Computed values

Q: What does r²SCANh give for Cu16ZnGa6SnB8S32 [P-4]?
A: The magnetic moment is 0.00 μ_B/atom.

Task: estimate the r²SCAN+rVV10 result for I2 Pb1 Tb2 [P-3m1, No. 164] (remark: 4f moments left out).
Answer: magnetic moment 0.00 μ_B/atom

Task: estimate the r²SCAN+rVV10 result for Ag2 Mg1 Pb1 S4 [I-4, No. 82].
Answer: magnetic moment 0.00 μ_B/atom

Task: estimate the DFT-r2SCAN result for BaCrO4 (barium chromate(VI)) [I41/a, No. 88].
Answer: magnetic moment 0.00 μ_B/atom

Task: estimate the DFT-r2SCAN result for Hf1 Ti1 Tl2 [I4/mmm, No. 139].
Answer: magnetic moment 0.00 μ_B/atom

Q: What does r²SCAN+rVV10 give for B4 Ca3 O12 Pd3 [I-43d, No. 220]?
A: The magnetic moment is 0.00 μ_B/atom.

Q: What does DFT-r2SCAN give for FeAlCrO4 [P4122]?
A: The magnetic moment is 0.14 μ_B/atom.

Task: estimate the DFT-r2SCAN result for C11 Hf19 P5 S4 [P3m1, No. 156].
Answer: magnetic moment 0.00 μ_B/atom

Task: estimate the DFT-r2SCAN result for As6 Ca4 Rh7 [Im-3m, No. 229].
Answer: magnetic moment 0.00 μ_B/atom

Q: What does DFT-r2SCAN give for alpha-lanthanum metaborate?
A: The magnetic moment is 0.00 μ_B/atom.

Task: estimate the DFT-r2SCAN result for Cu6 Ni1 Zn8 [Pm-3m, No. 221].
Answer: magnetic moment 0.00 μ_B/atom

Task: estimate the r²SCAN+rVV10 result for Al1 Bi1 Te2 [P-3m1, No. 164].
Answer: magnetic moment 0.00 μ_B/atom